DFT results

According to GGA-PBEsol, cubic cadmium erbium nitride (CdEr3N) (Pm-3m, #221) has a magnetic moment of 1.46 μB per atom.